Computed values

the first transition state in the aqueous cleavage of the Si-P bond of SiH2(OH)-PH2 (a cluster model of phosphorus-doped silicon) by OH⁻ with N(CH3)4⁺ (3 further explicit waters, etchant at 1 mol/L, its parts already together, associative path; at this point: Si-O forms and H transfer) was studied in ωB97M-V/SMD//B3LYP-D4, where its Wiberg bond order (WBO) of the silicon–phosphorus bond to the leaving group equals 0.93, its q_IAO(central Si) equals 0.99 e, its IAO charge on the leaving P equals -0.19 e and its Si-O WBO (bond being formed) equals 0.15.
Within ωB97M-V/SMD//B3LYP-D4, the first transition state in the aqueous oxidation of the Si-P bond of SiH2(OH)-PH2 (a cluster model of phosphorus-doped silicon) by H2O2 with NH3 (3 further explicit waters, etchant at 1 mol/L, its parts already together, multistep oxidation; at this point: Si-O forms) is found to have a Wiberg bond order (WBO) of the silicon–phosphorus bond to the leaving group of 0.93, a q_IAO(central Si) of 1.01 e, an IAO charge on the leaving P of -0.20 e and a Si-O WBO (bond being formed) of 0.16.
Within ωB97M-V/SMD//B3LYP-D4, the first intermediate in the aqueous oxidation of the Si-P bond of Si(OH)3-PH2 (a cluster model of phosphorus-doped silicon) by peracetic acid (3 further explicit waters, etchant at 1 mol/L, multistep oxidation; at this point: with the bond whole after the oxidant has split) is found to have a Wiberg bond order (WBO) of the silicon–phosphorus bond to the leaving group of 0.73, a q_IAO(central Si) of 1.67 e and an IAO charge on the leaving P of 0.94 e.